Calculated properties

Ir(111)-supported Pt3Sn with an applied strain of +1% at 150 °C by VASP (RPBE) -> lowest exchange energy with the second layer 0.72 eV, M-CO stretch of atop CO 478 cm⁻¹, C-O stretch of atop CO 2072 cm⁻¹, desorption temperature 242 K, CO coverage 0.006 ML
Au3Ag/Au(111) under +2% strain at 300 °C and 100 Pa by RPBE -> lowest exchange energy with the second layer -0.08 eV, barrier of O + H 0.77 eV, barrier of OH + H 0.26 eV
Pt3Au/Pt(111) (T = 400 °C, p = 100 Pa) by VASP (RPBE) -> lowest exchange energy with the second layer 0.37 eV, barrier of OH + H 0.68 eV, log10 of the cleaning time in seconds -2.08
Pt/Os(0001) under −2% strain at 250 °C and 10000 Pa by RPBE -> lowest exchange energy with the second layer 1.21 eV, barrier of O + H 0.77 eV, barrier of OH + H 0.32 eV
Ir/Re/Ru(0001) at 45 °C and 100 Pa by VASP (RPBE) -> lowest exchange energy with the second layer 0.91 eV, barrier of OH + H 0.60 eV, log10 of the cleaning time in seconds 6.84
Pt/Ru(0001) under −1% strain at 300 °C and 10000 Pa by our DFT code (PBE) -> lowest exchange energy with the second layer 0.52 eV, barrier of O + H 0.66 eV, log10 of the cleaning time in seconds -6.08
Rh(111) (ε = −1%, T = 60 °C, p = 100 Pa) by RPBE -> lowest exchange energy with the second layer 0.00 eV, barrier of O + H 1.18 eV
Cu(111) (ε = −1%, T = 165 °C, p = 100 Pa) by VASP (RPBE) -> lowest exchange energy with the second layer 0.00 eV, barrier of O + H 1.04 eV, barrier of OH + H 0.84 eV, log10 of the cleaning time in seconds 1.23
Au3Pd/Pd/Re(0001) (ε = +2%, T = 150 °C) by VASP (RPBE) -> lowest exchange energy with the second layer 0.73 eV, CO adsorption energy -0.731 eV, M-CO stretch of atop CO 385 cm⁻¹, C-O stretch of atop CO 2069 cm⁻¹
Os on Ru(0001) at 100 Pa and 85 °C by our DFT code (PBE) -> lowest exchange energy with the second layer -0.23 eV, barrier of O + H 1.56 eV, barrier of OH + H 0.84 eV, log10 of the cleaning time in seconds 8.37
Ru(0001)-supported Pt3Ag with an applied strain of +2% at 120 °C by our DFT code (PBE) -> lowest exchange energy with the second layer 1.17 eV, M-CO stretch of atop CO 471 cm⁻¹, C-O stretch of atop CO 2053 cm⁻¹
Pt/Rh(111) at +0.5% strain, 180 °C, 100 Pa by our DFT code (PBE) -> lowest exchange energy with the second layer 0.29 eV, barrier of O + H 0.78 eV, barrier of OH + H 0.20 eV, log10 of the cleaning time in seconds -3.25
Cu3Ga/Ru(0001) under −1% strain at 300 °C and 10000 Pa by RPBE -> lowest exchange energy with the second layer 1.40 eV, barrier of O + H 1.17 eV
Rh3Sn/Rh(111) under −1% strain at 60 °C and 100 Pa by RPBE -> lowest exchange energy with the second layer 1.22 eV, barrier of OH + H 0.83 eV
Ag3Pd/Ag(111) at −2% strain, 25 °C, 100 Pa by our DFT code (PBE) -> lowest exchange energy with the second layer -0.32 eV, barrier of O + H 0.79 eV, barrier of OH + H 0.62 eV
surface layer of Cu3Ni on the (111) face of nickel by RPBE -> lowest exchange energy with the second layer 0.28 eV, height of OH above the scaling line -0.10 eV
Pt/Re/Ir(111) at +2% strain, 50 °C by VASP (RPBE) -> lowest exchange energy with the second layer 0.61 eV, CO adsorption energy -1.13 eV, C-O stretch of atop CO 2066 cm⁻¹
Cu supported on Co-covered Ru(0001) at 190°C under an external strain of −0.2% by VASP (RPBE) -> lowest exchange energy with the second layer 0.70 eV, CO adsorption energy -0.567 eV, M-CO stretch of atop CO 372 cm⁻¹, C-O stretch of atop CO 2050 cm⁻¹
Pt/Co/Ru(0001), 200 °C by our DFT code (PBE) -> lowest exchange energy with the second layer 0.48 eV, M-CO stretch of atop CO 443 cm⁻¹, C-O stretch of atop CO 2058 cm⁻¹, desorption temperature 260 K, CO coverage 0.004 ML
Pd(111)-supported Ag3Pd with an applied strain of +2% at 150 °C by VASP (RPBE) -> lowest exchange energy with the second layer 0.09 eV, CO adsorption energy -1.27 eV, M-CO stretch of atop CO 438 cm⁻¹, C-O stretch of atop CO 2040 cm⁻¹
Pt(111) by VASP (RPBE) -> lowest exchange energy with the second layer 0.00 eV, height of OH above the scaling line 0.29 eV, overpotential of oxygen reduction 0.635 V, overpotential of hydrogen evolution 0.19 V
Ru(0001)-supported Pt3Sn with an applied strain of +2% at 200 °C by our DFT code (PBE) -> lowest exchange energy with the second layer 1.02 eV, M-CO stretch of atop CO 457 cm⁻¹, C-O stretch of atop CO 2058 cm⁻¹, desorption temperature 268 K, CO coverage 0.005 ML
Os3Pt/Os(0001) (T = 150 °C, p = 100 Pa) by our DFT code (PBE) -> lowest exchange energy with the second layer 1.25 eV, barrier of O + H 1.62 eV, barrier of OH + H 0.72 eV, log10 of the cleaning time in seconds 5.99
Pd supported on Pt-covered Au(111) at 50°C under an external strain of +2% by RPBE -> lowest exchange energy with the second layer -0.05 eV, CO adsorption energy -1.82 eV
monolayer Pt skin over 1 ML of Pd on Pt(111) by VASP (RPBE) -> lowest exchange energy with the second layer 0.03 eV, overpotential of oxygen reduction 0.603 V, overpotential of hydrogen evolution 0.17 V, dissolution potential 1.19 V
Pt3Ge/Re/Ru(0001) (ε = +2%, T = 250 °C) by RPBE -> lowest exchange energy with the second layer 1.03 eV, CO adsorption energy -0.862 eV
Ni3Zn/Cu/Ni(111) (ε = +2%, T = 150 °C) by our DFT code (PBE) -> lowest exchange energy with the second layer -0.28 eV, CO adsorption energy -2.31 eV, C-O stretch of atop CO 2033 cm⁻¹, CO coverage 0.50 ML
Pt3Sn/Ir/Pt(111) (ε = −1%, T = 150 °C) by our DFT code (PBE) -> lowest exchange energy with the second layer 0.54 eV, CO adsorption energy -1.23 eV, C-O stretch of atop CO 2065 cm⁻¹
Pt3Pd/Ir(111) (T = 300 °C, p = 100 Pa) by our DFT code (PBE) -> lowest exchange energy with the second layer 0.45 eV, barrier of O + H 0.89 eV, barrier of OH + H 0.31 eV, log10 of the cleaning time in seconds -3.40
Cu supported on Ir-covered Pd(111) at 190°C under an external strain of −0.2% by RPBE -> lowest exchange energy with the second layer 0.35 eV, CO adsorption energy -0.899 eV